Simulation summary

| formula | case | theory | remark | result |
|---|---|---|---|---|
| free-standing (100) film of 6 cation layers cut from body-centred tetragonal (P42/mnm) AlN | indexed on a 5.3 × 5.3 × 3.1 Å cell, bare | r2SCAN+rVV10 | not checked against measurements | γ$_{surf}$ (mean of both faces) 1.9 J m⁻²; ΔE vs. bulk WZ (P63mc) 400.7 meV per cation; energy of the crystal that it was cut from relative to the bulk wurtzite (P63mc) phase 71.5 meV per cation; size of the vacuum-level shift from one face to the other 0.00 eV |
| a free-standing (100) film of 6 cation layers cut from polar orthorhombic (Pca21) ZrO2 | polar axis c, with 3 H2O taken up on each face per 26 Å² cell | PBEsol on r2SCAN+rVV10 geometries | the same calculation in r2SCAN+rVV10 missed its lab check | γ$_{surf}$ (mean of both faces, relative to the crystal and free H2O at 0 K) -0.5 J m⁻²; total-energy change on adsorption per H$_{2}$O added to the pristine slab (negative if stabilizing) -1.074 eV |
| isolated slab with 6 metal-atom layers built from bulk P21/c HfO$_{2}$ in the (001) orientation | with 1 NH3 taken up on each face per 26 Å² cell | LDA on r2SCAN+rVV10 geometries | not checked against measurements | γ$_{surf}$ (mean of both faces, relative to the crystal and free NH3 at 0 K) 0.7 J m⁻²; relative energy (references: bulk monoclinic P21/c and free NH$_{3}$, 0 K) 196.3 meV per cation; total-energy change on adsorption per NH$_{3}$ added to the pristine slab (negative if stabilizing) -2.094 eV |
| vacuum-separated Hf$_{0.5}$Zr$_{0.5}$O$_{2}$ (110) slab containing 8 cation planes and constructed from the non-centrosymmetric orthorhombic structure (space group Pca2_1) | polar axis c, Hf and Zr in alternate planes, with 2 H2O taken up on each face per 37 Å² cell | r2SCAN on r2SCAN+rVV10 geometries | the same calculation in r2SCAN+rVV10 missed its lab check | γ$_{surf}$ (mean of both faces, relative to the crystal and free H2O at 0 K) 0.1 J m⁻²; total-energy change on adsorption per H$_{2}$O added to the pristine slab (negative if stabilizing) -1.885 eV |